Formula	Symmetry	System	Method	Result
NbPd2Au	No. 166	lattice fixed to that of VPd2Au	r2SCAN	elastic Debye temperature 286.6 K
MnNiAl2	No. 123	-	r2SCAN	formation energy -0.50 eV/atom
TaRh2Al5	No. 139	at 6 GPa	HISS+SOC	computed band gap 0.00 eV
Ti7Mn2	C2/m	+0.8% biaxial strain in the (001) plane	r2SCAN	density of states within about 0.2 eV of the Fermi level 0.910 states/eV per atom; energy relative to the unstrained cell 1.509 meV/atom; mean in-plane stress, positive in tension 2.084 GPa